Computed values

With HSE06, we obtain for an N vacancy with added 2 F near the interface of Al2O3 on GaN(0001) (0.9 Å into the GaN from interface 2, the N face, (000-1), of GaN against Al2O3) (remark: one site in one model; a lower state of another sort isn't counted; includes a wider rearrangement of the stack; its depth differs with its charge; not checked against measurements) a binding energy (positive if bound) relative to 2 separate atoms of interstitial F 5.1 Å into the GaN (Fermi level at the VBM of GaN) of 6.63 eV.